Relaxed structures from a DFT study of interstitial O near the interface of amorphous La2O3 on amorphous SiO2

They can include metastable forms and reference structures, such as a clean host or a free molecule. Learned potentials proposed many of the starting structures, and made any amorphous part.

A periodic cell (La36O125Si35), relaxed in r2SCAN:
196
Lattice="11 0 0 0 11 0 0 0 26.0342" pbc="T T T"
Si 1.357 3.888 0.063
La 4.902 10.429 0.062
O 5.72 8.075 0.261
O 0.929 8.19 0.346
La 1.335 0.857 0.467
O 7.406 10.824 0.568
O 9.969 0.431 0.795
La 8.706 2.977 0.756
O 2.725 3.342 0.824
O 0.109 3.294 0.907
La 10.318 6.427 0.894
O 3.014 10.434 1.077
La 2.805 7.015 1.374
O 6.104 3.252 1.521
O 8.771 4.968 2.167
O 5.385 10.537 2.427
La 7.251 8.962 2.459
O 0.897 6.068 2.583
O 9.526 8.286 2.571
O 8.6 2.022 2.828
La 6.459 5.295 2.791
O 1.286 0.903 2.915
O 4.102 5.718 2.908
La 10.05 0.021 3.271
La 2.713 3.809 3.313
La 6.35 1.517 3.414
O 2.7 8.274 3.381
La 3.136 10.602 3.474
O 6.405 7.471 4.023
O 4.066 2.19 4.066
La 9.645 3.886 4.19
La 0.204 7.551 4.211
O 7.908 10.26 4.35
O 6.968 3.999 4.536
O 1.004 3.612 4.876
La 4.02 7.144 4.947
O 0.313 9.831 4.93
O 10.104 1.632 5.015
O 3.59 4.911 5.578
O 10.026 5.775 5.596
O 6.275 1.372 5.765
La 1.211 1.469 5.808
O 3.033 10.62 5.924
O 1.832 7.337 6.105
La 7.421 8.53 6.073
La 5.319 3.454 6.174
La 8.441 0.996 6.445
La 1.463 5.08 6.76
O 5.262 8.171 6.84
La 1.324 9.418 7.038
O 8.745 3.092 7.542
O 10.596 0.235 7.71
O 1.505 2.75 7.732
La 8.826 5.602 7.742
O 7.391 10.285 7.652
La 4.861 10.56 7.673
O 8.935 7.935 7.771
O 6.292 4.952 8.001
O 5.007 2.027 8.289
O 10.936 5.213 8.579
O 2.734 10.203 8.626
O 2.912 5.321 8.842
La 4.825 6.729 8.999
La 9.352 9.835 9.134
La 10.537 2.766 9.173
La 7.009 2.98 9.236
La 3.145 2.855 9.419
O 5.067 9.072 9.757
O 8.799 1.35 10.042
O 8.621 4.551 10.068
La 1.169 6.011 10.431
O 0.295 8.68 10.49
O 1.12 3.63 10.739
La 2.686 9.758 10.794
O 2.655 1.2 11.031
O 6.115 6.514 11.041
O 3.136 7.268 11.062
O 8.583 9.733 11.365
O 6.628 2.876 11.582
O 4.097 3.877 11.578
La 6.408 8.808 11.564
O 6.033 0.224 11.827
La 7.983 5.271 12.08
La 8.361 1.098 12.228
Si 5.365 3.357 12.455
O 4.856 10.606 12.483
La 1.955 2.603 12.615
O 10.65 6.277 12.627
La 10.294 8.756 12.636
La 4.178 6.194 12.786
O 10.974 1.45 12.973
O 1.591 9.688 13.076
O 8.819 3.332 13.248
O 1.925 5.089 13.2
O 5.876 4.61 13.332
O 8.162 7.573 13.324
O 4.691 2.167 13.408
Si 4.796 0.61 13.811
Si 0.548 5.653 13.826
O 5.651 7.818 13.819
O 9.489 10.682 14.022
Si 10.579 0.797 14.409
O 3.377 0.216 14.462
Si 7.099 7.756 14.539
Si 2.065 10.221 14.503
O 6.133 0.387 14.689
Si 9.443 3.493 14.713
O 10.731 4.513 14.665
O 0.941 6.87 14.903
O 0.894 0.149 15.171
O 9.953 2.052 15.295
O 3.519 6.387 15.429
O 2.516 8.933 15.398
O 7.361 9.139 15.373
O 8.269 4.112 15.674
O 7.324 6.587 15.656
Si 2.216 7.391 15.753
Si 6.73 10.497 15.928
O 5.621 4.732 16.226
Si 7.217 5.141 16.347
Si 4.219 5.422 16.601
O 7.834 0.351 16.742
O 3.077 4.321 16.942
O 5.457 10.214 16.888
O 2.066 7.345 17.368
O 0.968 2.878 17.741
O 7.608 5.178 17.939
O 4.456 6.408 17.866
Si 8.29 1.151 18.064
O 9.898 1.325 18.155
O 7.575 2.6 18.157
Si 2.371 3.545 18.176
Si 3.316 7.434 18.416
Si 5.185 9.88 18.44
O 3.909 8.912 18.54
O 3.416 2.399 18.623
Si 10.755 2.555 18.772
O 9.763 3.838 18.907
Si 8.14 3.956 18.862
O 6.532 9.179 19.05
O 4.832 0.243 19.241
O 7.841 0.387 19.407
O 1.953 4.547 19.389
Si 3.765 1.32 19.775
O 2.842 6.949 19.855
Si 7.595 9.932 20.025
O 2.425 0.548 20.25
O 0.371 2.191 20.236
O 9.042 9.226 20.241
O 7.608 4.065 20.386
Si 2.498 5.535 20.545
O 4.401 2.169 21.004
Si 1.106 1.012 21.085
O 3.841 4.826 21.088
O 0.32 8.208 21.218
O 0.048 10.806 21.174
Si 10.252 9.417 21.33
O 6.802 10.11 21.413
O 1.476 5.928 21.751
Si 4.395 3.536 21.867
Si 7.452 3.812 21.969
Si 1.325 7.481 22.267
O 2.85 8.09 22.258
O 8.01 2.353 22.448
O 5.879 3.864 22.37
O 1.649 1.534 22.519
O 8.161 4.993 22.794
O 9.533 9.414 22.766
Si 6.288 10.086 22.909
O 4.736 9.687 23.122
O 3.497 3.333 23.201
Si 3.861 8.356 23.472
O 6.369 0.556 23.576
Si 2.458 2.179 23.773
O 4.907 7.182 23.815
O 0.807 7.761 23.769
O 7.159 9.031 23.767
Si 7.565 1.647 23.855
O 8.977 7.122 24.012
Si 8.743 8.698 23.954
Si 8.313 5.655 24.263
O 8.8 0.834 24.539
O 1.352 2.965 24.684
O 0.965 10.332 24.739
O 3.376 1.318 24.787
O 3.033 8.641 24.849
O 7.009 2.717 24.894
O 6.864 5.92 24.984
Si 1.327 8.816 24.961
O 9.229 4.877 25.29
Si 5.529 6.807 25.299
O 9.184 9.298 25.386
La 4.875 3.48 25.696
O 1.371 5.463 25.907
Si 8.838 10.83 25.866
O 4.54 5.757 26.015

A periodic cell (La36O125Si35), relaxed in r2SCAN:
196
Lattice="11 0 0 0 11 0 0 0 26.0342" pbc="T T T"
Si 1.357 3.888 0.062
La 4.902 10.429 0.064
O 5.721 8.074 0.262
O 0.928 8.19 0.348
La 1.336 0.858 0.468
O 7.407 10.824 0.569
O 9.969 0.431 0.795
La 8.706 2.977 0.755
O 2.725 3.342 0.824
O 0.109 3.295 0.907
La 10.318 6.425 0.893
O 3.014 10.435 1.079
La 2.805 7.014 1.374
O 6.104 3.251 1.521
O 8.771 4.968 2.167
O 5.385 10.536 2.429
La 7.252 8.961 2.46
O 0.897 6.067 2.583
O 9.525 8.282 2.569
O 8.599 2.022 2.829
La 6.458 5.294 2.789
O 1.286 0.907 2.916
O 4.101 5.716 2.909
La 10.05 0.023 3.27
La 2.711 3.808 3.313
La 6.349 1.516 3.414
O 2.701 8.273 3.38
La 3.134 10.602 3.475
O 6.405 7.47 4.023
O 4.066 2.191 4.067
La 9.642 3.886 4.191
La 0.203 7.55 4.208
O 7.91 10.258 4.351
O 6.967 4 4.535
O 1.001 3.614 4.877
La 4.019 7.143 4.947
O 0.316 9.831 4.924
O 10.103 1.632 5.016
O 3.588 4.91 5.579
O 10.022 5.776 5.596
O 6.275 1.372 5.765
La 1.21 1.47 5.809
O 3.028 10.625 5.926
O 1.829 7.336 6.102
La 7.42 8.53 6.074
La 5.318 3.453 6.173
La 8.441 0.995 6.447
La 1.461 5.081 6.761
O 5.261 8.172 6.839
La 1.32 9.416 7.035
O 8.743 3.091 7.542
O 10.595 0.23 7.707
O 1.502 2.751 7.734
La 8.824 5.602 7.743
O 7.389 10.285 7.654
La 4.859 10.56 7.674
O 8.933 7.935 7.772
O 6.291 4.952 8.003
O 5.005 2.028 8.289
O 10.934 5.215 8.58
O 2.734 10.183 8.625
O 2.91 5.325 8.842
La 4.825 6.732 9
La 9.35 9.835 9.136
La 10.535 2.77 9.177
La 7.007 2.979 9.236
La 3.145 2.862 9.419
O 5.071 9.072 9.758
O 8.799 1.349 10.042
O 8.621 4.549 10.068
La 1.168 6.015 10.432
O 0.293 8.678 10.493
O 1.12 3.633 10.741
La 2.685 9.758 10.796
O 2.654 1.201 11.027
O 6.115 6.514 11.042
O 3.135 7.269 11.066
O 8.582 9.734 11.367
O 6.628 2.875 11.583
O 4.097 3.877 11.579
La 6.408 8.808 11.567
O 6.033 0.224 11.83
La 7.983 5.271 12.081
La 8.361 1.098 12.229
Si 5.365 3.357 12.456
O 4.854 10.607 12.485
La 1.955 2.603 12.615
O 10.651 6.277 12.628
La 10.293 8.756 12.639
La 4.177 6.194 12.788
O 10.974 1.452 12.975
O 1.59 9.689 13.078
O 8.819 3.332 13.249
O 1.925 5.088 13.203
O 5.877 4.61 13.332
O 8.162 7.572 13.325
O 4.69 2.167 13.409
Si 4.796 0.611 13.812
Si 0.548 5.653 13.828
O 5.651 7.817 13.821
O 9.489 10.683 14.024
Si 10.579 0.799 14.41
O 3.378 0.216 14.464
Si 7.099 7.756 14.541
Si 2.064 10.222 14.505
O 6.134 0.388 14.69
Si 9.442 3.494 14.714
O 10.73 4.514 14.667
O 0.941 6.871 14.904
O 0.895 0.151 15.173
O 9.953 2.053 15.296
O 3.519 6.389 15.43
O 2.515 8.934 15.4
O 7.362 9.14 15.374
O 8.268 4.111 15.675
O 7.325 6.587 15.658
Si 2.215 7.392 15.755
Si 6.731 10.497 15.929
O 5.621 4.733 16.227
Si 7.216 5.142 16.348
Si 4.218 5.423 16.602
O 7.834 0.352 16.743
O 3.077 4.321 16.942
O 5.456 10.214 16.888
O 2.065 7.345 17.369
O 0.968 2.879 17.742
O 7.608 5.178 17.941
O 4.455 6.408 17.867
Si 8.29 1.151 18.065
O 9.898 1.325 18.155
O 7.575 2.6 18.157
Si 2.371 3.546 18.176
Si 3.315 7.434 18.418
Si 5.185 9.88 18.44
O 3.909 8.912 18.54
O 3.416 2.4 18.624
Si 10.754 2.555 18.772
O 9.762 3.838 18.908
Si 8.139 3.955 18.862
O 6.532 9.179 19.05
O 4.832 0.243 19.241
O 7.841 0.387 19.408
O 1.952 4.549 19.389
Si 3.765 1.321 19.775
O 2.842 6.95 19.857
Si 7.595 9.932 20.026
O 2.425 0.548 20.25
O 0.371 2.191 20.236
O 9.042 9.226 20.242
O 7.608 4.064 20.386
Si 2.497 5.536 20.546
O 4.401 2.169 21.004
Si 1.106 1.012 21.085
O 3.841 4.826 21.088
O 0.32 8.207 21.219
O 0.048 10.806 21.173
Si 10.252 9.417 21.331
O 6.802 10.108 21.413
O 1.476 5.928 21.752
Si 4.395 3.536 21.868
Si 7.452 3.812 21.97
Si 1.324 7.48 22.269
O 2.849 8.09 22.26
O 8.01 2.353 22.448
O 5.878 3.864 22.37
O 1.649 1.533 22.519
O 8.161 4.993 22.794
O 9.533 9.414 22.766
Si 6.287 10.085 22.91
O 4.735 9.687 23.123
O 3.497 3.332 23.201
Si 3.861 8.356 23.474
O 6.369 0.556 23.576
Si 2.458 2.179 23.774
O 4.907 7.181 23.817
O 0.807 7.76 23.771
O 7.159 9.031 23.768
Si 7.564 1.646 23.855
O 8.978 7.122 24.011
Si 8.743 8.698 23.954
Si 8.314 5.655 24.262
O 8.8 0.833 24.54
O 1.351 2.964 24.684
O 0.965 10.332 24.74
O 3.376 1.318 24.787
O 7.009 2.717 24.894
O 3.032 8.641 24.851
O 6.866 5.921 24.984
Si 1.326 8.816 24.962
O 9.23 4.877 25.289
Si 5.53 6.807 25.3
O 9.184 9.297 25.387
La 4.875 3.479 25.695
O 1.372 5.463 25.906
Si 8.838 10.83 25.867
O 4.543 5.756 26.018

A periodic cell (La36O125Si35), relaxed in r2SCAN:
196
Lattice="11 0 0 0 11 0 0 0 26.0342" pbc="T T T"
Si 1.35 3.886 0.072
La 4.908 10.43 0.056
O 5.716 8.077 0.264
O 0.93 8.193 0.339
La 1.333 0.851 0.464
O 7.404 10.822 0.573
O 9.966 0.427 0.802
La 8.705 2.978 0.765
O 2.721 3.341 0.829
O 0.106 3.283 0.916
La 10.313 6.439 0.905
O 3.02 10.432 1.073
La 2.798 7.023 1.379
O 6.086 3.262 1.534
O 8.771 4.972 2.177
O 5.388 10.542 2.431
La 7.249 8.973 2.476
O 0.886 6.079 2.595
O 9.531 8.298 2.589
O 8.593 2.022 2.84
La 6.459 5.305 2.797
O 1.277 0.883 2.919
O 4.102 5.734 2.914
La 10.048 0.02 3.277
La 2.729 3.822 3.315
La 6.34 1.532 3.422
O 2.684 8.277 3.391
La 3.146 10.601 3.468
O 6.402 7.478 4.034
O 4.036 2.17 4.078
La 9.655 3.895 4.193
La 0.208 7.556 4.233
O 7.908 10.258 4.369
O 6.957 4.007 4.541
O 1.016 3.625 4.872
O 10.117 1.644 5.022
La 4.018 7.158 4.958
O 0.294 9.838 4.968
O 3.605 4.921 5.586
O 10.019 5.772 5.613
O 6.277 1.387 5.765
La 1.236 1.471 5.775
O 3.048 10.585 5.919
O 1.832 7.341 6.136
La 7.432 8.511 6.09
La 5.335 3.468 6.204
La 8.442 0.988 6.438
La 1.485 5.069 6.778
O 5.271 8.152 6.857
La 1.332 9.436 7.061
O 8.74 3.072 7.571
O 7.399 10.281 7.648
O 1.537 2.723 7.713
La 4.869 10.554 7.672
O 10.591 0.258 7.751
La 8.841 5.589 7.774
O 8.927 7.92 7.806
O 6.306 4.951 8.016
O 5.043 2.015 8.306
O 10.95 5.165 8.599
O 2.745 10.265 8.637
O 2.933 5.276 8.847
La 4.838 6.711 9.002
La 10.562 2.703 9.146
La 9.346 9.838 9.158
La 7.025 2.973 9.275
La 3.157 2.781 9.437
O 5.091 9.082 9.759
O 8.817 1.344 10.07
O 8.599 4.552 10.109
La 1.207 5.918 10.453
O 0.272 8.734 10.494
O 1.149 3.559 10.737
La 2.672 9.73 10.806
O 6.15 6.539 11.04
O 2.716 1.155 11.099
O 3.153 7.23 11.056
O 8.543 9.776 11.396
O 4.133 3.861 11.544
O 6.571 2.634 11.614
La 6.402 8.793 11.573
O 5.629 0.278 12.08
La 8.03 5.312 12.117
La 8.416 1.101 12.261
Si 5.363 3.294 12.455
O 10.654 6.269 12.619
La 10.308 8.766 12.647
O 4.676 10.202 12.617
La 1.992 2.559 12.664
La 4.21 6.154 12.78
O 10.973 1.438 12.986
O 1.57 9.699 13.075
O 1.925 5.072 13.18
O 8.835 3.348 13.253
O 5.944 4.567 13.258
O 8.195 7.595 13.336
O 4.623 2.2 13.457
Si 4.802 0.574 13.66
Si 0.56 5.654 13.82
O 5.686 7.722 13.826
O 9.499 10.673 14.047
O 3.344 0.309 14.398
Si 10.593 0.788 14.432
Si 2.093 10.255 14.483
O 6.088 0.356 14.649
Si 7.126 7.747 14.555
Si 9.457 3.5 14.722
O 10.739 4.53 14.678
O 0.967 6.893 14.866
O 0.902 0.14 15.189
O 9.967 2.057 15.297
O 3.526 6.385 15.411
O 2.571 8.952 15.354
O 7.333 9.14 15.377
O 8.28 4.101 15.689
O 7.395 6.585 15.668
Si 2.241 7.419 15.72
Si 6.687 10.509 15.902
O 5.634 4.763 16.204
Si 7.235 5.143 16.356
Si 4.225 5.433 16.593
O 7.796 0.378 16.706
O 3.091 4.326 16.945
O 5.44 10.218 16.895
O 2.074 7.377 17.334
O 0.965 2.885 17.725
O 4.455 6.427 17.853
Si 8.275 1.153 18.034
O 7.603 5.176 17.952
O 9.885 1.331 18.117
O 7.561 2.601 18.163
Si 2.372 3.541 18.167
Si 3.308 7.448 18.402
Si 5.18 9.885 18.446
O 3.408 2.388 18.615
O 3.901 8.922 18.556
Si 10.748 2.55 18.75
O 9.758 3.832 18.903
Si 8.135 3.95 18.87
O 6.522 9.175 19.062
O 4.836 0.246 19.255
O 7.848 0.374 19.376
O 1.953 4.533 19.389
Si 3.762 1.322 19.776
O 2.816 6.946 19.83
Si 7.596 9.933 20.019
O 0.362 2.176 20.212
O 9.04 9.223 20.244
O 2.426 0.547 20.259
O 7.61 4.062 20.396
Si 2.492 5.535 20.534
O 4.391 2.185 21
Si 1.1 1.014 21.08
O 3.843 4.843 21.084
O 0.32 8.207 21.213
O 0.045 10.805 21.179
Si 10.251 9.414 21.33
O 6.818 10.139 21.413
O 1.473 5.925 21.743
Si 4.387 3.549 21.865
Si 7.446 3.811 21.979
O 2.854 8.081 22.249
Si 1.325 7.478 22.259
O 5.871 3.869 22.376
O 1.632 1.552 22.514
O 7.998 2.351 22.459
O 8.156 4.989 22.808
O 9.537 9.406 22.769
Si 6.29 10.09 22.904
O 4.738 9.684 23.104
O 3.484 3.347 23.197
Si 3.864 8.355 23.462
O 6.362 0.553 23.592
Si 2.447 2.191 23.768
O 4.909 7.183 23.816
O 0.811 7.758 23.763
O 7.158 9.031 23.761
Si 7.558 1.645 23.866
O 8.972 7.12 24.022
Si 8.74 8.696 23.956
Si 8.307 5.653 24.275
O 8.797 0.834 24.547
O 1.344 2.971 24.688
O 0.961 10.333 24.735
O 3.367 1.326 24.778
O 3.034 8.648 24.838
O 7.003 2.713 24.909
O 6.857 5.916 24.996
Si 1.328 8.817 24.952
O 9.224 4.879 25.305
Si 5.523 6.809 25.302
O 9.18 9.296 25.389
La 4.867 3.486 25.696
O 1.361 5.463 25.925
Si 8.836 10.828 25.872
O 4.527 5.763 26.016

A periodic cell (La36O125Si35), relaxed in r2SCAN:
196
Lattice="11 0 0 0 11 0 0 0 26.0342" pbc="T T T"
Si 1.359 3.898 0.062
La 4.921 10.449 0.053
O 5.71 8.094 0.257
O 0.935 8.216 0.324
La 1.35 0.863 0.461
O 7.416 10.835 0.564
O 9.977 0.446 0.794
La 8.723 2.992 0.768
O 2.734 3.356 0.813
O 0.119 3.297 0.914
La 10.325 6.458 0.884
O 3.03 10.425 1.074
La 2.811 7.072 1.365
O 6.077 3.305 1.532
O 8.799 4.985 2.17
O 5.397 10.588 2.43
La 7.267 9.016 2.491
O 0.916 6.122 2.566
O 9.528 8.301 2.554
O 8.591 2.043 2.85
La 6.482 5.367 2.768
O 1.302 0.906 2.904
O 4.125 5.776 2.904
La 10.073 0.049 3.266
La 2.75 3.882 3.291
La 6.328 1.598 3.41
O 2.717 8.305 3.384
La 3.163 10.609 3.463
O 6.409 7.519 4.037
O 3.99 2.187 4.109
La 9.651 3.926 4.198
La 0.21 7.579 4.208
O 7.954 10.255 4.391
O 6.947 4.092 4.519
O 1.023 3.706 4.826
O 0.333 9.853 4.897
O 10.181 1.675 5.008
La 4.03 7.175 4.961
O 3.6 4.957 5.581
O 10 5.798 5.621
La 1.339 1.532 5.677
O 6.372 1.482 5.719
O 3.049 10.654 5.963
O 1.817 7.361 6.086
La 7.445 8.508 6.104
La 5.347 3.512 6.205
La 8.497 0.963 6.398
La 1.466 5.124 6.753
O 5.291 8.159 6.877
La 1.327 9.458 7.048
O 1.61 2.756 7.646
O 8.752 3.046 7.583
O 7.414 10.309 7.644
La 4.875 10.53 7.727
O 10.626 0.204 7.75
La 8.809 5.569 7.798
O 8.888 7.899 7.847
O 6.278 4.921 8.058
O 5.028 2.027 8.244
O 10.928 5.175 8.589
O 2.816 9.924 8.662
O 2.926 5.366 8.857
La 10.655 2.672 9.077
La 4.861 6.782 9.053
La 7.068 2.86 9.249
La 9.334 9.819 9.184
La 3.205 2.905 9.379
O 5.215 9.113 9.78
O 9.024 1.341 10.07
O 8.487 4.556 10.139
La 1.175 6.008 10.435
O 0.218 8.653 10.556
O 1.133 3.644 10.708
O 2.545 1.204 10.893
La 2.686 9.773 10.896
O 6.279 1.27 11.1
O 3.16 7.271 11.113
O 6.093 6.607 11.169
O 8.524 9.786 11.423
O 4.132 3.797 11.56
O 6.598 2.579 11.734
La 6.326 8.939 11.694
La 8.024 5.374 12.127
La 8.558 1.104 12.237
Si 5.271 3.221 12.539
O 4.582 10.364 12.536
La 1.93 2.573 12.561
O 10.619 6.236 12.64
La 10.278 8.739 12.687
La 4.226 6.184 12.795
O 0.013 1.415 13.086
O 1.505 9.722 13.148
O 8.835 3.375 13.248
O 1.922 5.067 13.172
O 5.944 4.455 13.286
O 4.578 2.009 13.374
O 8.167 7.608 13.375
Si 4.642 0.397 13.741
Si 0.549 5.617 13.822
O 5.659 7.735 13.923
O 9.467 10.671 14.063
Si 10.564 0.76 14.512
O 3.266 0.255 14.6
O 6.053 0.251 14.576
Si 7.117 7.748 14.609
Si 2.008 10.209 14.589
Si 9.443 3.49 14.728
O 10.755 4.479 14.686
O 0.932 6.842 14.89
O 0.809 0.061 15.319
O 9.911 2.042 15.327
O 3.501 6.344 15.423
O 2.506 8.89 15.412
O 7.362 9.127 15.444
O 8.274 4.097 15.699
O 7.401 6.575 15.701
Si 2.202 7.351 15.753
Si 6.682 10.505 15.889
O 5.632 4.745 16.201
Si 7.23 5.131 16.374
Si 4.221 5.407 16.602
O 7.77 0.434 16.654
O 5.441 10.24 16.897
O 3.098 4.294 16.96
O 2.052 7.292 17.368
O 0.954 2.88 17.734
O 4.462 6.406 17.855
Si 8.257 1.158 18.01
O 7.592 5.17 17.969
O 9.867 1.33 18.115
O 7.544 2.601 18.178
Si 2.364 3.528 18.183
Si 3.309 7.419 18.405
Si 5.164 9.87 18.438
O 3.882 8.906 18.509
O 3.392 2.373 18.64
Si 10.735 2.542 18.754
O 9.747 3.824 18.917
Si 8.125 3.945 18.884
O 6.493 9.144 19.066
O 4.817 0.22 19.265
O 7.823 0.339 19.323
O 1.948 4.534 19.394
Si 3.752 1.3 19.792
O 2.852 6.937 19.85
Si 7.583 9.913 20
O 0.354 2.165 20.214
O 9.031 9.21 20.227
O 2.416 0.527 20.273
O 7.596 4.066 20.407
Si 2.502 5.527 20.542
O 4.395 2.157 21.014
Si 1.088 1.002 21.086
O 3.849 4.817 21.08
O 0.316 8.199 21.199
O 0.03 10.796 21.173
Si 10.241 9.402 21.315
O 6.83 10.148 21.404
O 1.486 5.928 21.75
Si 4.387 3.527 21.87
Si 7.441 3.817 21.988
O 2.852 8.101 22.238
Si 1.329 7.485 22.251
O 5.867 3.852 22.393
O 1.621 1.546 22.516
O 8.012 2.364 22.465
O 8.14 5.006 22.809
O 9.529 9.394 22.754
Si 6.296 10.103 22.893
O 4.741 9.702 23.083
O 3.476 3.34 23.196
Si 3.866 8.376 23.447
O 6.37 0.565 23.582
Si 2.442 2.184 23.768
O 4.914 7.205 23.802
O 0.811 7.776 23.752
O 7.156 9.045 23.76
Si 7.567 1.653 23.868
O 8.965 7.128 24.036
Si 8.738 8.704 23.954
Si 8.298 5.661 24.279
O 8.809 0.841 24.537
O 1.342 2.969 24.687
O 0.964 10.354 24.722
O 3.366 1.322 24.777
O 3.036 8.669 24.822
O 7.012 2.714 24.917
Si 1.331 8.838 24.936
O 6.847 5.923 25
O 9.218 4.883 25.301
Si 5.516 6.829 25.292
O 9.191 9.31 25.379
La 4.876 3.514 25.681
O 1.366 5.474 25.906
Si 8.848 10.84 25.864
O 4.512 5.786 25.998

A periodic cell (La36O125Si35), relaxed in r2SCAN:
196
Lattice="11 0 0 0 11 0 0 0 26.0342" pbc="T T T"
Si 1.378 3.901 0.043
La 4.917 10.449 0.072
O 5.723 8.089 0.269
O 0.937 8.204 0.336
La 1.36 0.872 0.452
O 7.425 10.836 0.569
O 9.983 0.458 0.789
La 8.737 2.992 0.783
O 2.748 3.353 0.798
O 0.135 3.319 0.901
La 10.346 6.424 0.889
O 3.026 10.43 1.085
La 2.833 7.065 1.351
O 6.102 3.28 1.514
O 8.809 4.971 2.195
O 5.392 10.596 2.443
O 9.53 8.301 2.545
La 7.278 9.018 2.475
O 0.955 6.104 2.559
La 6.461 5.367 2.72
O 1.327 0.959 2.885
O 8.586 2.042 2.863
O 4.109 5.745 2.896
La 10.099 0.05 3.249
La 2.676 3.873 3.28
La 6.335 1.596 3.407
O 2.749 8.307 3.361
La 3.125 10.613 3.481
O 6.402 7.524 4.01
O 4.025 2.255 4.145
La 0.218 7.58 4.178
La 9.578 3.91 4.277
O 7.967 10.267 4.393
O 6.888 4.102 4.484
O 0.423 9.862 4.819
O 0.977 3.696 4.854
La 4.033 7.167 4.934
O 10.183 1.635 4.983
O 3.55 4.961 5.553
O 10.013 5.851 5.596
La 1.297 1.537 5.754
O 6.406 1.523 5.752
O 1.83 7.366 6.047
O 3.043 10.7 5.993
La 5.256 3.494 6.113
La 7.413 8.539 6.079
La 8.53 0.94 6.39
La 1.456 5.151 6.743
O 5.263 8.174 6.869
La 1.317 9.434 7.03
O 8.863 3.157 7.382
O 10.633 0.14 7.649
O 7.365 10.323 7.629
O 1.544 2.806 7.704
La 4.843 10.531 7.732
La 8.846 5.669 7.752
O 8.922 7.979 7.773
O 6.298 4.952 7.995
O 4.956 2.013 8.274
O 10.969 5.323 8.575
O 2.786 9.853 8.682
La 7.066 2.918 8.941
O 2.938 5.406 8.873
La 4.837 6.822 9.044
La 10.58 2.851 9.114
La 9.32 9.851 9.166
La 3.167 2.962 9.413
O 5.204 9.146 9.801
O 8.949 1.301 9.909
O 8.664 4.543 9.991
La 1.159 6.106 10.455
O 0.149 8.633 10.565
O 1.087 3.709 10.727
O 2.528 1.241 10.925
La 2.709 9.82 10.917
O 6.089 6.587 11.132
O 3.17 7.318 11.14
O 7.144 3.067 11.242
O 8.453 9.848 11.409
O 4.055 3.804 11.628
La 6.309 8.911 11.72
O 6.186 2.081 11.806
La 7.982 5.289 12.027
La 8.587 1.206 12.139
O 4.681 10.543 12.496
La 1.873 2.625 12.588
Si 5.178 3.168 12.599
O 10.604 6.257 12.66
La 10.206 8.754 12.682
La 4.212 6.147 12.798
O 10.962 1.405 13.049
O 1.485 9.665 13.14
O 1.913 5.109 13.18
O 8.855 3.381 13.267
O 5.931 4.391 13.282
O 8.119 7.578 13.348
O 4.394 2.078 13.542
Si 4.604 0.452 13.804
Si 0.532 5.634 13.837
O 5.621 7.718 13.922
O 9.386 10.708 14.023
Si 10.509 0.757 14.485
O 3.237 0.16 14.621
Si 7.089 7.737 14.596
Si 1.957 10.159 14.588
O 6.001 0.328 14.655
Si 9.452 3.497 14.746
O 10.783 4.455 14.686
O 0.893 6.818 14.946
O 0.749 0.03 15.276
O 9.915 2.043 15.333
O 3.482 6.333 15.439
O 2.44 8.864 15.45
O 7.33 9.147 15.381
O 8.29 4.12 15.71
O 7.384 6.596 15.719
Si 2.174 7.322 15.789
Si 6.671 10.512 15.898
O 5.635 4.748 16.201
Si 7.23 5.142 16.38
Si 4.221 5.4 16.61
O 7.782 0.405 16.672
O 5.455 10.201 16.922
O 3.105 4.282 16.974
O 2.048 7.262 17.407
O 0.965 2.866 17.746
O 4.469 6.396 17.865
Si 8.264 1.142 18.022
O 7.59 5.164 17.976
O 9.874 1.317 18.126
O 7.552 2.588 18.18
Si 2.372 3.516 18.196
Si 3.315 7.402 18.427
O 3.883 8.891 18.533
Si 5.171 9.847 18.461
O 3.405 2.363 18.651
Si 10.741 2.531 18.761
O 9.752 3.816 18.915
Si 8.13 3.936 18.884
O 6.497 9.124 19.098
O 4.827 0.204 19.277
O 7.828 0.327 19.337
O 1.955 4.521 19.409
Si 3.764 1.287 19.799
O 2.87 6.921 19.876
Si 7.59 9.903 20.019
O 0.357 2.155 20.222
O 9.038 9.197 20.242
O 2.424 0.517 20.274
O 7.605 4.056 20.408
Si 2.511 5.51 20.559
O 4.41 2.14 21.023
Si 1.096 0.991 21.086
O 3.861 4.8 21.088
O 0.324 8.184 21.213
O 0.042 10.783 21.175
Si 10.251 9.391 21.326
O 6.841 10.147 21.424
O 1.498 5.915 21.769
Si 4.405 3.512 21.874
Si 7.456 3.807 21.99
Si 1.338 7.473 22.265
O 2.859 8.094 22.255
O 5.882 3.842 22.399
O 1.635 1.532 22.516
O 8.024 2.352 22.462
O 8.158 4.995 22.81
O 9.541 9.395 22.766
Si 6.304 10.099 22.911
O 4.75 9.694 23.103
O 3.495 3.325 23.202
Si 3.872 8.369 23.465
O 6.375 0.564 23.597
Si 2.455 2.171 23.765
O 4.918 7.196 23.819
O 0.818 7.766 23.765
O 7.167 9.039 23.774
Si 7.581 1.647 23.868
O 8.983 7.124 24.031
Si 8.75 8.701 23.963
Si 8.318 5.658 24.276
O 8.82 0.826 24.53
O 1.353 2.963 24.675
O 0.969 10.344 24.731
O 3.373 1.308 24.779
O 3.042 8.659 24.841
O 7.039 2.718 24.915
Si 1.333 8.829 24.95
O 6.871 5.928 25
O 9.234 4.88 25.303
Si 5.538 6.824 25.302
O 9.199 9.306 25.39
La 4.894 3.497 25.671
O 1.394 5.476 25.882
Si 8.856 10.839 25.865
O 4.554 5.77 26.021
